First-principles data

PBEsol on HSE06 geometries run on Si-I, germanium on a lattice site neighboring gold on a lattice site (Ge_Si–Au_Si), charge +1, spin 1, about Cs symmetry (remark: the ground state is unsure) finished: total spin population on the Au atoms = 0.29 electrons, total spin population on the Ge atoms = 0.04 electrons, total spin population on the Si atoms = 1.67 electrons